Relaxed structures from a DFT study of randomly placed F atoms on N sites in HfN (Fm-3m); 12.0 per 100 lattice sites, or 24% of the N sites

They can include metastable forms, forms that only their symmetry keeps from distorting, and reference structures, such as a clean host or a free molecule. Many lattices were held, and may come from another functional. Learned potentials proposed many of the starting structures, and made any amorphous part.

A periodic cell (25 F, 104 Hf and 79 N atoms), relaxed in PBEsol with the lattice free:
208
Lattice="6.8238 -9.0364 7.1851 -11.2939 -6.7395 -0.0284 4.5104 -6.7756 -11.9333" pbc="T T T"
F -5.464 -14.072 -10.981
F -3.571 -12.843 -10.804
F 0.97 -10.182 -10.713
Hf -2.358 -11.164 -9.915
N -4.512 -15.795 -9.396
Hf 0.055 -8.917 -9.351
Hf 0.111 -13.346 -9.255
N 4.501 -11.284 -9.33
Hf 2.315 -11.217 -9.216
Hf 4.578 -9.017 -9.123
Hf 2.329 -6.861 -9.118
Hf -4.599 -13.552 -8.996
N -4.427 -11.411 -8.955
Hf -6.662 -11.333 -8.999
N 2.343 -8.997 -9.019
F -2.185 -13.04 -8.896
N 4.56 -6.802 -8.929
Hf -2.283 -9.026 -7.56
Hf -2.22 -18.043 -7.284
Hf -0.098 -6.711 -7.265
Hf 0.031 -15.763 -7.168
N 2.263 -15.795 -7.195
Hf 6.794 -13.616 -7.171
N 6.795 -11.358 -7.157
N -0.103 -8.967 -7.178
Hf 2.24 -13.561 -7.092
N 4.514 -13.584 -7.132
N 0.016 -13.43 -7.116
Hf 4.543 -11.31 -7.081
N -4.406 -9.041 -7.108
Hf 2.157 -4.524 -7.138
Hf -4.371 -15.799 -7.019
N 2.311 -11.288 -7.037
Hf -0.055 -11.19 -6.999
N 2.191 -6.757 -6.961
N -6.752 -11.301 -6.878
N 4.584 -9.053 -6.917
Hf 2.216 -9.039 -6.894
N -4.518 -13.536 -6.841
Hf -2.192 -13.528 -6.801
Hf -4.389 -11.264 -6.828
N -2.237 -11.245 -6.779
Hf 4.466 -6.744 -6.847
F -2.303 -8.669 -5.479
N 0.035 -20.382 -5.376
Hf 2.301 -20.287 -5.206
Hf 0.031 -18.219 -5.122
N 2.291 -18.081 -5.113
Hf 9.085 -13.58 -5.067
N -0.274 -6.684 -5.105
N -2.195 -18.143 -4.966
Hf 0.035 -13.416 -4.953
Hf 6.927 -11.408 -5.023
Hf -0.185 -4.495 -5.012
Hf 4.449 -18.084 -4.891
Hf 2.254 -15.895 -4.851
N 4.497 -15.815 -4.935
Hf 6.726 -15.816 -4.938
Hf -0.163 -8.958 -4.946
F 3.02 -8.213 -4.862
Hf 1.855 -6.509 -4.874
N 2.005 -4.394 -4.882
N 2.254 -13.581 -4.79
Hf 4.54 -13.572 -4.819
N 6.782 -13.63 -4.843
N 4.621 -11.4 -4.752
N -4.464 -6.791 -4.816
Hf -2.19 -15.887 -4.709
N -0.022 -11.256 -4.722
Hf 2.226 -11.341 -4.74
Hf -6.76 -11.106 -4.748
Hf 4.767 -9.304 -4.682
N -6.738 -9.001 -4.698
F 4.975 -7.114 -4.718
N -4.404 -15.896 -4.649
Hf -4.255 -13.578 -4.634
N -4.531 -11.312 -4.581
Hf -4.528 -9.004 -4.563
N -2.117 -13.508 -4.514
Hf -2.249 -11.332 -4.526
Hf -8.961 -9.076 -4.455
Hf -2.214 -6.797 -4.216
F 8.247 -16.841 -3.855
F -0.1 -15.19 -3.849
F 9.894 -15.137 -3.739
F 1.128 -8.087 -3.555
F 3.546 -5.86 -3.593
F 1.111 -19.469 -3.504
F -1.117 -19.67 -3.295
F 0.263 -13.08 -2.75
F 6.649 -11.262 -2.744
Hf -2.217 -18.106 -2.552
N 4.54 -18.081 -2.59
Hf 4.49 -15.921 -2.607
N 4.547 -13.623 -2.626
N -6.779 -6.753 -2.558
N 2.232 -15.877 -2.475
Hf 6.734 -13.713 -2.453
Hf 2.38 -13.577 -2.508
N 2.165 -11.3 -2.498
Hf 4.345 -11.287 -2.473
N 6.735 -15.798 -2.383
Hf -0.03 -10.951 -2.421
N -4.574 -9.07 -2.356
N 4.531 -9.02 -2.41
Hf -4.508 -6.814 -2.422
Hf 0.02 -2.187 -2.37
Hf 2.314 -18.197 -2.321
Hf -4.526 -15.697 -2.286
N -4.599 -13.519 -2.335
Hf -2.453 -13.426 -2.262
Hf -4.54 -11.276 -2.315
N -2.294 -11.298 -2.262
N -9.058 -9.114 -2.287
Hf -6.818 -9.018 -2.338
Hf -2.405 -4.534 -2.343
Hf 2.354 -4.62 -2.184
Hf 0.066 -16.321 -2.141
Hf -2.36 -9.044 -2.109
N -2.222 -6.773 -2.112
Hf 2.347 -9.029 -2.03
Hf 0.005 -7.001 -2.003
Hf 4.488 -6.886 -1.954
N 2.227 -6.82 -1.861
F 0.128 -4.626 -1.786
F -0.861 -14.559 -1.606
N 4.505 -15.839 -0.407
Hf 4.469 -13.613 -0.444
Hf 6.683 -11.314 -0.36
Hf -6.794 -6.733 -0.444
Hf 2.143 -11.375 -0.3
N -6.789 -4.491 -0.262
Hf -4.584 -4.549 -0.262
Hf -2.175 -2.418 -0.286
Hf 2.285 -15.844 -0.172
N 2.153 -13.653 -0.207
Hf -4.638 -9.003 -0.193
N -2.079 -4.588 -0.191
N 6.694 -13.534 -0.055
Hf -9.106 -9.021 -0.112
N -0.08 -2.347 -0.098
N -4.488 -15.834 0.041
Hf -2.259 -15.757 0.011
Hf -4.526 -13.589 -0.007
N -4.573 -11.267 0.042
Hf -2.304 -11.265 0.002
N -0.028 -11.346 -0.01
N -6.883 -9.063 -0.019
Hf 0.241 -18.132 0.143
N -2.289 -13.535 0.086
Hf -6.83 -11.27 0.093
Hf -0.015 -9.08 0.14
Hf 4.566 -9.102 0.056
Hf -2.235 -6.742 0.09
N 2.193 -4.493 0.119
N 0.068 -15.915 0.16
Hf -0.001 -13.582 0.207
N 2.283 -9.112 0.181
N -2.363 -9.021 0.156
N -0.021 -6.753 0.183
Hf 2.235 -6.788 0.243
N 4.502 -6.848 0.173
Hf -0.012 -4.492 0.426
F -1.898 -18.048 0.543
F 3.634 -12.204 1.093
F -5.715 -7.486 1.327
F 4.384 -14.254 1.567
F 7.357 -11.282 1.586
F 1.865 -11.125 1.91
F -4.54 -9.378 1.923
N -2.229 -15.864 2.246
N -4.512 -13.625 2.241
Hf -4.496 -15.812 2.313
Hf -2.235 -13.571 2.348
N 0.113 -13.543 2.338
Hf -4.527 -11.47 2.34
N -6.774 -11.254 2.346
N -2.343 -11.277 2.31
Hf -6.907 -9.102 2.345
Hf 0.057 -15.84 2.405
Hf -0.205 -11.286 2.364
N 4.506 -9.065 2.354
Hf -2.231 -8.97 2.382
N -0.017 -9.036 2.446
Hf 4.496 -6.825 2.38
Hf 2.365 -13.696 2.487
Hf 2.264 -8.97 2.473
Hf -0.066 -6.774 2.507
N 2.227 -6.8 2.516
N -2.249 -6.703 2.522
Hf 2.27 -4.516 2.555
Hf 4.567 -11.243 2.695
N -4.502 -15.768 4.543
Hf -4.516 -13.573 4.48
Hf -2.225 -15.852 4.589
N -2.226 -13.536 4.579
Hf 0.061 -13.496 4.631
N -4.507 -11.292 4.614
Hf -2.291 -11.233 4.587
N 2.244 -13.588 4.721
N 0.006 -11.286 4.655
Hf -0.013 -9.086 4.733
Hf 4.474 -9.092 4.66
N 2.198 -9.037 4.74
N 4.52 -6.782 4.659
N 4.623 -11.352 4.801
Hf 2.311 -11.298 4.795
Hf -4.503 -15.726 6.64

A periodic cell (25 F, 104 Hf and 79 N atoms), relaxed in PBEsol with the lattice free:
208
Lattice="-11.5075 -0.0204 -6.8221 -4.6266 9.1974 9.1623 4.6445 9.1809 -9.137" pbc="T T T"
Hf -4.541 9.028 -13.818
N -6.789 9.156 -13.715
Hf -2.125 9.152 -11.507
N 0.15 9.221 -11.498
N -9.179 4.589 -11.392
Hf -4.557 6.739 -11.414
Hf -7.065 9.175 -11.43
N -6.77 11.364 -11.425
N -6.862 6.862 -11.325
N -9.184 9.17 -11.344
Hf -4.482 11.389 -11.328
F -4.895 9 -11.134
Hf 0.031 9.18 -9.39
N -4.598 6.918 -9.166
Hf -2.235 6.942 -9.154
N -2.234 9.084 -9.179
Hf -2.272 11.156 -9.185
N -4.686 11.367 -9.18
N -6.942 13.734 -9.184
Hf -9.358 4.577 -9.13
F -7.146 4.837 -9.12
N -9.132 6.833 -9.122
Hf -6.887 7.081 -9.121
N -6.857 9.201 -9.129
N 2.31 9.192 -9.146
Hf -6.937 11.396 -9.132
N -9.116 11.505 -9.113
Hf -9.169 9.137 -9.027
Hf -4.538 9.147 -8.93
Hf -9.158 13.788 -8.844
F -3.013 12.87 -8.246
F -10.474 17.052 -7.465
F 0.337 9.395 -7.319
Hf -9.136 2.276 -6.957
N -6.826 2.303 -6.945
Hf -2.544 4.413 -6.908
N -4.679 4.538 -6.933
N -9.155 4.574 -6.922
N -6.889 6.814 -6.893
Hf -9.2 6.862 -6.87
Hf -4.593 6.865 -6.855
N 2.37 6.877 -6.869
Hf 2.497 9.147 -6.876
Hf -2.447 9.181 -6.884
N 2.276 11.439 -6.924
N -11.491 2.32 -6.813
Hf -6.854 4.524 -6.799
N -11.424 6.775 -6.792
Hf 0.181 7.285 -6.779
Hf -6.896 9.15 -6.805
N -9.138 9.165 -6.79
N -4.67 9.174 -6.804
N -6.883 11.425 -6.817
Hf -4.632 11.467 -6.849
Hf 0.13 11.629 -6.821
Hf -11.5 13.518 -6.767
Hf -6.889 13.7 -6.791
N -11.445 11.388 -6.725
Hf -9.19 11.412 -6.748
N -9.203 13.681 -6.707
N -4.693 13.841 -6.726
Hf -8.944 15.896 -6.737
Hf -11.435 9.101 -6.634
Hf -2.493 13.938 -6.557
N -6.791 15.994 -6.635
F -1.001 5.679 -6.411
Hf -2.217 11.626 -4.871
N -6.789 4.538 -4.752
Hf -2.141 6.711 -4.77
Hf -6.76 2.229 -4.694
N -4.505 2.382 -4.666
N -11.367 4.404 -4.677
Hf -9.12 4.524 -4.682
N -9.134 6.703 -4.669
Hf -6.912 6.814 -4.721
F -9.584 2.156 -4.623
N -2.243 4.528 -4.613
Hf -4.522 4.621 -4.629
Hf -11.379 6.728 -4.641
N -4.753 6.837 -4.578
Hf -9.152 9.164 -4.622
Hf -4.722 9.173 -4.589
Hf 2.308 11.375 -4.626
F -4.266 15.724 -4.595
Hf -11.755 2.235 -4.536
N 0.098 6.852 -4.546
Hf 2.29 6.898 -4.542
N -6.896 9.122 -4.503
Hf 0.161 9.19 -4.452
Hf -6.969 11.418 -4.528
N -4.686 11.409 -4.522
N -9.195 11.454 -4.504
N 0.074 11.554 -4.488
Hf -4.669 13.529 -4.499
N -11.476 13.745 -4.516
Hf -9.26 13.703 -4.522
N -6.933 13.71 -4.504
Hf -0.117 13.792 -4.534
Hf -7.183 15.892 -4.462
N -9.316 15.96 -4.535
Hf 0.032 4.616 -4.432
Hf -11.463 11.435 -4.439
N -2.374 13.885 -4.449
Hf -11.493 16.1 -4.318
F 2.085 13.627 -4.149
F -5.731 17.212 -3.996
F -1.8 9.89 -3.799
F -3.049 8.091 -3.546
F -12.774 5.715 -3.199
F -10.34 8.063 -3.156
F -2.848 12.027 -2.841
Hf -6.933 4.361 -2.676
Hf -9.103 6.394 -2.453
Hf -11.319 4.332 -2.397
N -4.493 4.643 -2.385
Hf 0.041 16.049 -2.365
Hf -4.49 2.344 -2.334
N -2.268 2.304 -2.334
Hf 0.024 2.303 -2.315
N -9.193 4.278 -2.339
Hf -2.202 4.576 -2.34
N 0.018 4.596 -2.293
Hf -4.313 6.894 -2.27
N -6.937 11.537 -2.258
Hf -9.224 11.554 -2.251
Hf 0.305 11.572 -2.274
Hf -11.534 13.724 -2.345
N -4.616 13.812 -2.308
N -2.283 16.157 -2.274
Hf 0.098 6.889 -2.236
Hf -11.695 9.339 -2.227
N -4.686 9.292 -2.245
Hf -6.86 9.401 -2.209
N -11.593 11.534 -2.189
Hf -4.79 11.488 -2.227
Hf -6.911 13.743 -2.187
N -9.229 13.79 -2.237
N 0.034 13.777 -2.243
Hf -2.27 14.026 -2.231
N -6.888 16.017 -2.191
N -13.885 9.229 -2.086
Hf -4.611 16.095 -2.114
F -6.415 7.257 -2.03
Hf -2.056 8.94 -1.951
F -11.85 7.174 -1.773
F -8.566 8.297 -1.753
F -1.572 10.904 -1.662
F -7.595 5.546 -0.965
F -6.188 3.788 -0.835
F -10.171 12.455 -0.298
Hf -4.294 4.643 -0.186
Hf -4.564 13.76 -0.153
N -2.167 4.546 -0.07
N -13.829 6.795 -0.081
Hf -0.126 0.272 -0.019
N -4.554 2.235 0.001
Hf -2.341 2.303 -0.047
Hf 0.023 4.558 -0.046
N -4.601 6.932 -0.046
N -11.569 9.065 0.044
Hf -4.485 9.171 0.018
N -13.85 11.482 0.026
N -4.532 11.498 0.042
N -2.28 13.731 0.04
Hf -8.893 13.982 0.034
Hf -2.481 16.091 0.019
Hf -9.461 4.566 0.05
N -9.346 6.868 0.146
Hf -2.232 6.867 0.094
Hf -13.904 9.126 0.13
N -6.847 9.19 0.052
Hf -11.7 11.177 0.063
Hf -6.821 11.454 0.062
N -6.748 13.822 0.08
N -4.632 16.077 0.122
Hf -9.25 9.12 0.168
N -2.219 9.152 0.169
Hf -11.595 6.882 0.301
Hf -6.847 7.103 0.27
Hf -2.25 11.413 0.3
F -0.35 15.684 0.346
F -5.872 5.192 1.036
F -4.225 13.397 2.026
Hf -2.252 4.531 2.101
Hf -9.289 6.891 2.262
Hf -4.624 6.924 2.314
N -4.639 9.14 2.308
Hf -11.52 9.184 2.334
Hf -6.952 9.251 2.336
Hf -4.598 11.271 2.305
Hf -9.216 11.437 2.29
N -6.855 11.484 2.328
Hf -2.109 13.826 2.32
N -6.978 6.998 2.412
N -9.227 9.14 2.388
Hf -2.329 9.206 2.379
N -2.329 11.531 2.392
Hf -6.722 6.968 4.601
N -4.608 6.959 4.643
Hf -2.487 7.118 4.561
N -6.888 9.252 4.601
Hf -4.62 9.252 4.594
Hf -9.061 9.477 4.591
Hf -6.836 11.537 4.56
N -4.603 11.531 4.569
Hf -2.345 11.514 4.575
N -4.688 9.256 6.831
Hf -6.88 9.174 6.872

A periodic cell (25 F, 104 Hf and 79 N atoms), relaxed in PBEsol with the lattice free:
208
Lattice="-0.0216 -9.1704 9.0518 -4.6551 9.2021 9.094 -13.9661 -2.318 -2.2561" pbc="T T T"
Hf -6.873 -2.157 -0.057
Hf -13.94 -4.608 0.033
N -13.945 -2.293 -0.011
Hf -11.763 -2.244 -0.032
N -9.513 -2.216 -0.017
Hf -9.359 -0.112 0.01
N -2.373 -0.043 0.05
Hf -14.021 -0.03 0.157
F -7.954 -3.444 1.197
F -4.295 -0.134 2.232
N -9.438 0.044 2.249
Hf -2.087 -0.022 2.228
Hf -7.253 0.077 2.204
F -15.864 1.795 2.234
N -9.711 -4.713 2.284
N -13.991 -4.627 2.267
Hf -11.766 -4.28 2.253
Hf -4.598 -2.457 2.26
Hf -13.968 -2.309 2.265
N -2.326 -2.286 2.264
N -11.647 -2.16 2.269
Hf -9.432 -2.194 2.281
N -13.982 -0.009 2.258
Hf -11.639 0.018 2.251
N -2.325 2.265 2.256
Hf -9.384 2.314 2.45
F -7.723 -3.653 3.441
Hf -6.667 2.206 4.349
N -16.234 -0.054 4.446
Hf -16.402 2.3 4.421
N -9.332 -6.681 4.503
Hf -13.89 -4.577 4.495
Hf -0.137 -4.57 4.542
N -11.65 -4.51 4.507
Hf -9.514 -4.516 4.451
N -13.961 -2.258 4.514
N -4.616 -2.298 4.488
N -9.438 -2.221 4.492
Hf -2.309 -2.248 4.544
Hf -6.94 -1.991 4.493
N -2.329 -0.079 4.483
Hf -14.02 0.035 4.474
N -11.668 0.038 4.487
Hf -9.379 0.03 4.535
Hf -2.362 2.033 4.487
N -14.138 2.213 4.505
Hf -11.846 2.297 4.487
N -9.709 2.298 4.487
N -4.523 2.261 4.477
N -13.937 -6.849 4.563
Hf -4.419 -4.541 4.613
N -2.278 -4.514 4.551
Hf -11.701 -2.216 4.56
Hf -4.589 -0.037 4.632
Hf -14.128 4.364 4.554
Hf -11.686 -6.802 4.69
F -6.568 -4.88 4.867
F -7.853 3.48 5.541
F -7.86 1.283 5.8
Hf -9.702 2.357 6.596
F -13.769 -9.354 6.723
Hf -9.286 -6.785 6.654
Hf -11.566 -4.499 6.696
N -16.123 -2.296 6.736
N -6.926 -2.284 6.743
Hf -4.67 -2.313 6.687
Hf -13.87 -2.248 6.742
Hf -9.242 -2.245 6.675
Hf -11.785 0.02 6.749
N -9.557 0.002 6.721
N -11.786 2.32 6.745
Hf -4.508 2.368 6.713
N -9.331 -9.154 6.761
Hf -11.454 -9.144 6.792
Hf -7.144 -9.14 6.839
N -11.566 -6.793 6.846
N -7.055 -6.761 6.827
Hf -4.667 -6.786 6.842
Hf -13.744 -6.605 6.826
Hf -2.239 -4.592 6.757
N -13.772 -4.452 6.826
N -9.281 -4.524 6.797
N -4.611 -4.547 6.839
N -2.266 -2.307 6.789
N -11.572 -2.247 6.799
Hf -16.098 -0.226 6.81
Hf -6.687 -0.069 6.842
N -13.997 0.022 6.754
N -4.5 -0.015 6.807
Hf -2.3 -0.009 6.769
Hf -13.904 2.315 6.801
N -14.084 4.621 6.837
Hf -11.798 4.659 6.784
N -4.704 4.724 6.814
Hf -16.307 4.831 6.824
Hf -9.344 6.824 6.815
N -2.262 -6.85 6.894
Hf -6.989 -4.517 6.945
N -9.557 4.625 6.86
Hf -6.89 4.702 6.903
N -6.957 6.898 6.875
Hf -13.987 6.906 6.987
F -16.076 2.68 7.202
F -8.086 2.799 7.825
F -3.405 3.557 8.426
Hf -9.227 -0.064 8.746
Hf -4.749 -9.225 8.859
Hf -1.964 -2.085 8.919
N -11.757 -9.218 9.02
N -7.062 -9.15 9.038
Hf -11.864 -7.084 9.025
F -9.097 -6.546 8.957
F -11.1 -5.085 9.005
Hf -9.132 -4.323 9.04
Hf -16.359 -2.208 9.007
N -9.295 -2.179 9.001
Hf -11.499 -1.986 8.995
N -16.299 0.026 9.009
Hf -4.584 -0.021 9.014
Hf -14.019 0.102 9.039
N -11.528 0.096 9
N -6.922 0.061 8.997
Hf -11.824 2.238 9.033
N -14.054 2.359 9.038
Hf -9.24 4.732 9.019
Hf -2.67 -7.12 9.074
N -14.08 -7.041 9.069
Hf -6.856 -6.948 9.068
N -4.755 -6.942 9.11
F -1.519 -5.41 9.126
Hf -14.281 -4.891 9.089
N -7.063 -4.586 9.105
Hf -4.939 -4.641 9.073
Hf -7.015 -2.196 9.061
N -16.342 4.58 9.11
Hf -14.126 4.616 9.147
N -7.005 4.708 9.131
Hf -4.89 4.782 9.128
N -9.281 6.921 9.08
N -4.7 6.907 9.112
Hf -7.055 6.979 9.087
Hf -4.675 9.053 9.089
Hf -6.66 2.325 9.235
F -3.07 -3.814 9.261
Hf -16.274 2.255 9.286
F -12.746 -3.565 9.449
F -8.799 1.688 9.771
F -3.534 -1.652 10.174
F -9.75 -0.341 10.808
Hf -14.029 -2.434 10.911
Hf -6.688 0.066 11.117
Hf -11.32 4.345 11.09
N -16.357 -2.377 11.221
Hf -13.814 -6.824 11.303
N -11.635 -6.85 11.266
N -7.031 -6.844 11.271
Hf -4.661 -6.646 11.332
N -9.408 -4.616 11.272
Hf -7.046 -4.572 11.325
Hf -2.441 -4.609 11.253
N -4.719 -4.502 11.313
N -11.543 -2.341 11.277
Hf -16.312 -0.141 11.292
Hf -11.793 0.039 11.256
N -11.41 2.221 11.293
Hf -13.73 2.424 11.349
N -14.025 -4.564 11.397
Hf -16.346 -4.499 11.403
Hf -9.316 -2.455 11.372
N -7.102 -2.162 11.413
N -4.641 0.085 11.442
Hf -4.584 2.401 11.444
N -9.19 4.568 11.416
Hf -6.918 4.61 11.363
N -4.588 4.678 11.376
Hf -11.746 -4.556 11.466
Hf -4.939 -2.325 11.541
N -6.869 2.307 11.454
F -16.505 2.728 11.477
Hf -9.177 2.448 11.666
F -8.398 0.398 12.284
F -14.841 -1.26 12.49
F -12.761 -0.931 12.825
Hf -9.432 -4.554 13.607
N -16.35 -4.523 13.648
N -11.723 -4.476 13.603
Hf -4.81 -4.468 13.624
N -9.339 -2.252 13.597
Hf -16.511 -2.24 13.649
Hf -4.487 0.016 13.612
Hf -14.138 0.406 13.622
Hf -11.557 2.147 13.639
N -4.638 2.285 13.622
Hf -11.453 -2.293 13.652
Hf -7.146 -2.335 13.691
N -4.808 -2.183 13.657
N -16.403 0.152 13.686
F -6.641 0.16 13.72
Hf -6.92 2.477 13.728
N -9.258 2.388 13.763
F -13.859 -2.696 13.917
Hf -9.437 0.052 14.055
Hf -4.657 2.419 15.733
Hf -4.664 -2.255 15.833
N -16.333 -2.161 15.846
N -11.765 -2.271 15.879
N -4.705 0.107 15.896
Hf -6.969 0.05 16.016
